{"compound": "V_Ga near the interface of Al2O3 with the (110) face of In0.5Ga0.5As", "system": "depth 9.1 Å in In0.5Ga0.5As from interface 2, the lower (110) In0.5Ga0.5As face in contact with Al2O3, bonded to 4 As", "method": "HSE06", "remark": "one site in one model; a metastable level; the defect moves or rebonds away from this site; this method missed its lab check", "Fermi level position above the In0.5Ga0.5As VBM where the stable charge state changes between +3 and +2 [eV]": 0.11, "CTL (+3/+2) depth below the In0.5Ga0.5As CBM [eV]": 0.41, "(+3/+2) charge transition level above the VBM of amorphous Al2O3 [eV]": 3.48, "trap depth below the conduction band of amorphous Al2O3, +3/+2 transition [eV]": 1.96}